amorphous InGaZnO4 quenched at 3 K/ps, O atom (bonded to 3 Ga; 3.53 Å from the defect) at interstitial H (charge -1; as a hydroxyl; nearest metals Zn at 2.4 Å, Ga at 2.5 Å, In at 2.6 Å, In at 2.7 Å and Zn at 3.0 Å)
functional: LAK on r2SCAN geometries
remark: such values missed their lab check; a learned potential made the glass; it may ionize in a larger cell; metals trap two of the electrons, and in HSE06 such forms are almost never as stable as charge +1; includes a lasting rearrangement of the glass
C_Q (e²qQ/h) of ¹⁷O: 4.12 MHz

non-crystalline In–Ga–Zn oxide with [In]:[Ga]:[Zn] = 1:1:4, O atom (bonded to 1 In and 3 Zn at 1.91 to 2.25 Å), non-defective cell, melt-quench realization 2
functional: DFT-r2SCAN
remark: such values missed their lab check; a learned potential made the glass; the sign means little, as η is near 1
C_Q (e²qQ/h) of ¹⁷O: 0.83 MHz
electric field gradient asymmetry parameter: 0.95

In2O3 in the amorphous phase, O atom (bonded to 3 In; 3.94 Å from the defect) at interstitial H (charge -1; as H on metal; nearest metals In at 1.8 Å, In at 1.9 Å, In at 2.8 Å, In at 2.9 Å and In at 3.5 Å)
functional: HSE06 on r2SCAN geometries
remark: such values missed their lab check; a learned potential made the glass; usually not the lowest form at this charge
C_Q (e²qQ/h) of ¹⁷O: 4.71 MHz

non-crystalline In–Ga–Zn oxide with [In]:[Ga]:[Zn] = 4:2:3, O atom (bonded to 2 In and 2 Zn; 3.13 Å from the defect) at an O vacancy holding one H (charge +1; as H on metal; the missing O was bonded to 2 In and 1 Ga; nearest metals Ga at 1.7 Å, In at 2.2 Å, In at 2.3 Å, Zn at 2.7 Å and Zn at 3.5 Å)
functional: LAK on r2SCAN geometries
remark: such values missed their lab check; a learned potential made the glass
C_Q (e²qQ/h) of ¹⁷O: -1.93 MHz

amorphous In-Ga mixed oxide with a molar In-to-Ga ratio of 3:1, O atom (bonded to 3 In and 1 Ga; to 2 In and 1 Ga without the defect; 3.60 Å from the defect) at an O vacancy holding one H (charge -1; as H on metal; the missing O was bonded to 4 In; nearest metals Ga at 1.6 Å, In at 2.2 Å, In at 2.3 Å, In at 2.6 Å and In at 3.7 Å)
functional: DFT-r2SCAN
remark: such values missed their lab check; a learned potential made the glass; it may ionize in a larger cell; metals trap two of the electrons, and in HSE06 such forms are almost never as stable as charge +1
C_Q (e²qQ/h) of ¹⁷O: -2.31 MHz
electric field gradient asymmetry parameter: 0.78

amorphous In-Ga-Zn oxide (In:Ga:Zn = 10:1:1), O atom (neighbours In at 2.11 Å (which has 5 O), In at 2.23 Å (4 O), In at 2.25 Å (5 O), In at 2.34 Å (5 O); 2.09 Å from the defect) at an O vacancy (charge +2; the missing O was bonded to 4 In; nearest metals In at 2.1 Å, In at 2.3 Å, In at 2.7 Å, In at 2.9 Å and In at 3.2 Å)
functional: LAK on r2SCAN geometries
remark: such values missed their lab check; a learned potential made the glass
C_Q (e²qQ/h) of ¹⁷O: -2.50 MHz
electric field gradient asymmetry parameter: 0.48

amorphous In-Zn mixed oxide with a molar In-to-Zn ratio of 1:5, O atom (bonded to 1 In and 3 Zn at 1.99 to 2.16 Å), non-defective cell, melt-quench realization 1
functional: LAK on r2SCAN geometries
remark: such values missed their lab check; a learned potential made the glass
C_Q (e²qQ/h) of ¹⁷O: 3.86 MHz

non-crystalline In–Ga–Zn oxide with [In]:[Ga]:[Zn] = 2:1:1, O atom (bonded to 1 In, 1 Ga and 1 Zn at 1.84 to 2.10 Å), non-defective cell, melt-quench realization 2
functional: LAK on r2SCAN geometries
remark: such values missed their lab check; a learned potential made the glass
C_Q (e²qQ/h) of ¹⁷O: 4.28 MHz

non-crystalline In–Ga–Zn oxide with [In]:[Ga]:[Zn] = 1:4:1, O atom (neighbours Ga at 1.85 Å (which has 5 O), Ga at 1.93 Å (6 O), In at 2.31 Å (5 O); 2.59 Å from the defect) at interstitial H (charge -1; as H on metal; nearest metals In at 1.9 Å, In at 2.0 Å, Zn at 2.8 Å, In at 2.9 Å and Ga at 3.2 Å)
functional: HSE06 on r2SCAN geometries
remark: such values missed their lab check; a learned potential made the glass; usually not the lowest form at this charge
C_Q (e²qQ/h) of ¹⁷O: -4.93 MHz
electric field gradient asymmetry parameter: 0.70

amorphous In-Ga oxide (In:Ga = 1:1), O atom (bonded to 3 In and 1 Ga; 2.54 Å from the defect) at interstitial H (charge -1; as a hydroxyl; nearest metals In at 2.6 Å, In at 2.7 Å, Ga at 2.8 Å, In at 2.8 Å and In at 3.0 Å)
functional: HSE06 on r2SCAN geometries
remark: such values missed their lab check; a learned potential made the glass; the structure isn't a minimum in HSE06; metals trap two of the electrons, and in HSE06 such forms are almost never as stable as charge +1; includes a lasting rearrangement of the glass
C_Q (e²qQ/h) of ¹⁷O: -2.35 MHz

Ga2O3 in the amorphous phase, O atom (bonded to 3 Ga; 2.81 Å from the defect) at interstitial H (charge -1; as a hydroxyl; nearest metals Ga at 2.2 Å, Ga at 2.7 Å, Ga at 3.0 Å, Ga at 3.2 Å and Ga at 3.3 Å)
functional: LAK on r2SCAN geometries
remark: such values missed their lab check; a learned potential made the glass; metals trap two of the electrons, and in HSE06 such forms are almost never as stable as charge +1; includes a lasting rearrangement of the glass
C_Q (e²qQ/h) of ¹⁷O: 6.20 MHz

non-crystalline In–Ga–Zn oxide with [In]:[Ga]:[Zn] = 1:3:2, O atom (bonded to 2 Ga and 2 Zn; 3.79 Å from the defect) at an O vacancy holding one H (charge -1; as H on metal; the missing O was bonded to 2 In, 1 Ga and 1 Zn; nearest metals In at 2.0 Å, In at 2.2 Å, Ga at 2.2 Å, Zn at 2.3 Å and Ga at 3.5 Å)
functional: HSE06 on r2SCAN geometries
remark: such values missed their lab check; a learned potential made the glass; metals trap two of the electrons, and in HSE06 such forms are almost never as stable as charge +1; the sign means little, as η is near 1
C_Q (e²qQ/h) of ¹⁷O: 3.16 MHz

non-crystalline In–Ga–Zn oxide with [In]:[Ga]:[Zn] = 2:2:1, O atom (bonded to 3 In and 1 Ga at 2.02 to 2.20 Å), non-defective cell, melt-quench realization 5
functional: HSE06 on r2SCAN geometries
remark: such values missed their lab check; a learned potential made the glass
C_Q (e²qQ/h) of ¹⁷O: -2.68 MHz

amorphous In-Ga mixed oxide with a molar In-to-Ga ratio of 1:5, O atom (bonded to 3 Ga at 1.83 to 1.97 Å), non-defective cell, melt-quench realization 1
functional: HSE06 on r2SCAN geometries
remark: such values missed their lab check; a learned potential made the glass
C_Q (e²qQ/h) of ¹⁷O: 5.66 MHz

amorphous In-Ga-Zn oxide (In:Ga:Zn = 2:1:2), O atom (bonded to 3 In and 1 Ga; to 2 In and 1 Ga without the defect; 3.31 Å from the defect) at an O vacancy holding two H (charge 0; as two H on metals; the missing O was bonded to 2 In, 1 Ga and 1 Zn; nearest metals Zn at 1.9 Å, In at 2.2 Å, Ga at 2.3 Å, In at 2.6 Å and Zn at 3.1 Å)
functional: LAK on r2SCAN geometries
remark: such values missed their lab check; a learned potential made the glass; includes a lasting rearrangement of the glass
C_Q (e²qQ/h) of ¹⁷O: 4.31 MHz

amorphous Ga-Zn oxide (Ga:Zn = 1:2), O atom (bonded to 1 Ga and 3 Zn; 3.14 Å from the defect) at an O vacancy (charge 0; the missing O was bonded to 2 Ga and 2 Zn; nearest metals Ga at 1.6 Å, Ga at 1.7 Å, Zn at 2.6 Å, Zn at 2.8 Å and Zn at 3.3 Å)
functional: DFT-r2SCAN
remark: such values missed their lab check; a learned potential made the glass; includes a lasting rearrangement of the glass
C_Q (e²qQ/h) of ¹⁷O: 3.09 MHz
electric field gradient asymmetry parameter: 0.38

amorphous Ga-Zn mixed oxide with a molar Ga-to-Zn ratio of 5:1, O atom (bonded to 3 Ga at 1.91 to 2.00 Å), non-defective cell, melt-quench realization 1
functional: r2SCAN with semicore states
remark: such values missed their lab check; a learned potential made the glass
C_Q (e²qQ/h) of ¹⁷O: 3.21 MHz

amorphous In-Ga-Zn oxide (In:Ga:Zn = 4:1:1), O atom (of a hydroxyl; neighbours In at 2.07 Å (which has 5 O), In at 2.16 Å (6 O); H at 0.999 Å; 1.0 Å from the defect) at interstitial H (charge +1; as a hydroxyl; nearest metals In at 2.7 Å, In at 2.8 Å, In at 2.9 Å, In at 3.0 Å and In at 3.1 Å)
functional: LAK on r2SCAN geometries
remark: such values missed their lab check; a learned potential made the glass; includes a lasting rearrangement of the glass
C_Q (e²qQ/h) of ¹⁷O: -5.01 MHz
electric field gradient asymmetry parameter: 0.65

non-crystalline In–Ga–Zn oxide with [In]:[Ga]:[Zn] = 1:1:2, O atom (bonded to 2 In, 1 Ga and 1 Zn; 2.87 Å from the defect) at interstitial H (charge -1; as a hydroxyl; nearest metals Ga at 2.3 Å, Zn at 2.4 Å, Zn at 2.5 Å, Zn at 2.5 Å and In at 3.1 Å)
functional: LAK on r2SCAN geometries
remark: such values missed their lab check; a learned potential made the glass; it may ionize in a larger cell; metals trap two of the electrons, and in HSE06 such forms are almost never as stable as charge +1
C_Q (e²qQ/h) of ¹⁷O: 1.39 MHz

non-crystalline In–Ga–Zn oxide with [In]:[Ga]:[Zn] = 1:2:1, O atom (bonded to 3 Ga; 3.63 Å from the defect) at an O vacancy holding two H (charge 0; as two H on metals; the missing O was bonded to 1 Ga and 3 Zn; nearest metals Zn at 1.7 Å, Zn at 1.9 Å, Zn at 1.9 Å, Ga at 2.4 Å and In at 3.5 Å)
functional: HSE06 on r2SCAN geometries
remark: such values missed their lab check; a learned potential made the glass; includes a lasting rearrangement of the glass
C_Q (e²qQ/h) of ¹⁷O: 5.73 MHz

non-crystalline In–Ga–Zn oxide with [In]:[Ga]:[Zn] = 5:1:6, O atom (bonded to 1 In, 1 Ga and 1 Zn at 1.84 to 2.14 Å), non-defective cell, melt-quench realization 4
functional: HSE06 on r2SCAN geometries
remark: such values missed their lab check; a learned potential made the glass
C_Q (e²qQ/h) of ¹⁷O: -4.94 MHz

amorphous In-Zn mixed oxide with a molar In-to-Zn ratio of 1:2, O atom (bonded to 3 In and 1 Zn; 2.72 Å from the defect) at interstitial H (charge +1; as a hydroxyl; nearest metals Zn at 2.3 Å, Zn at 2.4 Å, In at 2.4 Å, Zn at 2.4 Å and In at 2.8 Å)
functional: HSE06 on r2SCAN geometries
remark: such values missed their lab check; a learned potential made the glass
C_Q (e²qQ/h) of ¹⁷O: -2.55 MHz

amorphous In-Ga-Zn oxide (In:Ga:Zn = 5:1:3), O atom (bonded to 2 In and 1 Ga at 1.87 to 2.23 Å), defect-free, quenched sample 1
functional: DFT-r2SCAN
remark: such values missed their lab check; a learned potential made the glass
C_Q (e²qQ/h) of ¹⁷O: 3.67 MHz
electric field gradient asymmetry parameter: 0.69

non-crystalline In–Ga–Zn oxide with [In]:[Ga]:[Zn] = 3:1:1, O atom (bonded to 3 In; 2.77 Å from the defect) at an O vacancy holding one H (charge +1; as H on metal; the missing O was bonded to 2 In, 1 Ga and 1 Zn; nearest metals Ga at 1.9 Å, In at 2.4 Å, In at 2.5 Å, Zn at 2.6 Å and In at 3.4 Å)
functional: DFT-r2SCAN
remark: such values missed their lab check; a learned potential made the glass
C_Q (e²qQ/h) of ¹⁷O: 4.91 MHz
electric field gradient asymmetry parameter: 0.67

non-crystalline In–Ga–Zn oxide with [In]:[Ga]:[Zn] = 2:1:3, O atom (bonded to 3 In and 1 Zn at 1.98 to 2.25 Å), non-defective cell, melt-quench realization 1
functional: r2SCAN with semicore states
remark: such values missed their lab check; a learned potential made the glass
C_Q (e²qQ/h) of ¹⁷O: 3.08 MHz

amorphous In-Ga-Zn oxide (In:Ga:Zn = 2:3:1), O atom (bonded to 1 In, 1 Ga and 2 Zn at 1.88 to 2.13 Å), defect-free, quenched sample 1
functional: r2SCAN with semicore states
remark: such values missed their lab check; a learned potential made the glass
C_Q (e²qQ/h) of ¹⁷O: 2.80 MHz